{"formula": "monoclinic Ca2ScIn3O8", "sg": "Cm, monoclinic", "xc": "SevenNet-0 (machine-learned potential)", "volume [Å³/atom]": 13}
{"formula": "orthorhombic WSi2C3", "sg": "Imm2, orthorhombic", "xc": "optB88-vdW", "near-Fermi-level density of states (DOS, window half-width ≈ 0.2 eV) [states/eV per atom]": 0.426}
{"formula": "trigonal Ga3N2P", "sg": "P31m, trigonal", "case": "(10-10) face, 10.2 Å film", "xc": "DFT-r2SCAN", "mean nearest-neighbor separation [Å]": 1.987, "height difference between the highest and lowest nuclei in the film [Å]": 9.618, "shortest interatomic distance [Å]": 1.857}
{"formula": "monoclinic RhBr3", "sg": "C2/m, monoclinic", "case": "2D slab, 1 layer", "xc": "rVV10", "E_vac − E_CBM [eV]": 4.8}
{"formula": "cubic Rb2ReI6", "sg": "Fm-3m, cubic", "case": "(111) face, 6.5 Å film", "xc": "DFT-PBEsol", "remark": "not the ground state", "largest single-site spin moment (m_max) [Bohr magnetons]": 2.134}
{"formula": "cubic HfCrRuAl", "sg": "F-43m, cubic", "case": "Mo incorporated on the Cr sublattice (Mo_Cr), 1 in 8", "xc": "r2SCAN+rVV10", "remark": "doubtful: the moment doesn't fit the electron count, so bands are partly filled on this k-mesh", "calculated energy separation between the highest filled and lowest empty states [eV]": 0.000}
{"formula": "CuNbO3", "sg": "P-1", "xc": "DFT-r2SCAN", "unit cell dimension a [Å]": 5.214, "lattice constant b [Å]": 5.281, "cell length c [Å]": 5.482}
{"formula": "hexagonal NbGe2", "sg": "P6422, hexagonal", "xc": "DFT-PBEsol", "single-crystal elastic constant C33 [GPa]": 406.1, "single-crystal elastic constant C44 [GPa]": 110.4, "isotropic Poisson ratio (VRH)": 0.203, "polycrystalline longitudinal sound velocity [km s⁻¹]": 6.168, "polycrystalline transverse sound velocity [km s⁻¹]": 3.765, "Debye temperature from elastic constants [K]": 492.6}
{"formula": "HfGeO4", "sg": "C2/c", "case": "Na substituting for Ge, 1 in 4", "xc": "DFT-HSE06", "calculated widest band gap in the vicinity of the Fermi level [eV]": 3.677, "calculated energy separation between the highest filled and lowest empty states [eV]": 0.131, "total magnetization of the cell [Bohr magnetons]": 3, "largest single-site spin moment (m_max) [Bohr magnetons]": 0.592}
{"formula": "tetragonal Mg2Ru2P", "sg": "P4/mbm, tetragonal", "case": "(100) face, 12.0 Å film", "xc": "DFT-r2SCAN", "work function φ [eV]": 3.5}
{"formula": "α-Pt2Si", "case": "Mn incorporated on the Si sublattice (Mn_Si), 1 in 8", "xc": "DFT-PBEsol", "spin polarisation near the Fermi level [%]": 1.49, "total magnetization of the cell [Bohr magnetons]": 4.393, "largest single-site spin moment (m_max) [Bohr magnetons]": 3.634}
{"formula": "rhombohedral InGaZnO4", "sg": "R3m, rhombohedral", "case": "(11-20) face, 6.6 Å film", "xc": "HSE06+D3(BJ)", "calculated direct gap Eg,dir [eV]": 3.256, "experimental value": "bulk InGaZnO4 (R-3m): band gap 3.5 eV (single crystal)"}
{"formula": "tetragonal HfNb2N", "sg": "P4/nmm, tetragonal", "case": "(100) face, 6.5 Å film", "xc": "DFT-r2SCAN", "near-Fermi-level density of states (DOS, window half-width ≈ 0.2 eV) [states/eV per atom]": 0.871}
{"formula": "K2ThF6", "sg": "P-62m", "xc": "B1WC", "calculated widest band gap in the vicinity of the Fermi level [eV]": 8.586, "calculated energy separation between the highest filled and lowest empty states [eV]": 8.586}
{"formula": "trigonal Mn2Co3Ga", "sg": "P-3m1, trigonal", "case": "neutral Mn antisite on the Co site (Mn_Co) (next to 3 Ga and 5 Mn), 36-atom cell", "xc": "DFT-PBEsol", "remark": "doubtful", "mean outward NN displacement Δr around the defect [Å]": 0.018, "largest atomic shift in the host crystal [Å]": 0.053}
{"formula": "PdAl", "case": "(110) slab, about 10 Å thick, with In for the outermost Al", "xc": "DFT-PBEsol", "mean nearest-neighbor separation [Å]": 2.533, "thickness between the outermost atoms [Å]": 10.37, "distance from a substituted site to the nearest host atom in the film [Å]": 2.695}
{"formula": "tetragonal K2TlVSe4", "sg": "I-42m, tetragonal", "xc": "DFT-PBEsol", "remark": "without LO-TO splitting", "maximum zone-center phonon frequency (no LO-TO splitting) [cm⁻¹]": 372}
{"formula": "orthorhombic K2LiInAs2", "sg": "Cmce, orthorhombic", "case": "(110) face, 4.9 Å film", "xc": "DFT-r2SCAN", "surface energy σ [J/m²]": 0.5}
{"formula": "monoclinic Hf2Ni3Cu4", "sg": "C2/m, monoclinic", "case": "(001) face, 6.0 Å film", "xc": "DFT-HSE06", "work function φ [eV]": 4.6}
{"formula": "orthorhombic Sc3As2", "sg": "Pnma, orthorhombic", "case": "(010) face, 5.8 Å film", "xc": "HISS", "work function φ [eV]": 3.7}
{"formula": "triclinic Ti2NbMoSe8", "sg": "P1, triclinic", "case": "Bi incorporated on the Se sublattice (Bi_Se) (site 1 of 4), 1 in 32", "xc": "BEEF-vdW", "remark": "doubtful: it includes the strain energy of another functional's geometry", "ΔE_sub [eV]": 1.7}
{"formula": "monoclinic Sn2HgO2Cl2", "sg": "C2/m, monoclinic", "xc": "DFT-PBEsol", "volume [Å³/atom]": 21}
{"formula": "tetragonal HfTiGa2", "sg": "P4/mmm, tetragonal", "case": "W incorporated on the Hf sublattice (W_Hf), 1 in 8", "xc": "SCAN+rVV10", "near-Fermi-level density of states (DOS, window half-width ≈ 0.4 eV) [states/eV per atom]": 0.566}
{"formula": "monoclinic In6Ga2TeSe7", "sg": "Cm, monoclinic", "xc": "HSE06+D3", "volume [Å³/atom]": 30}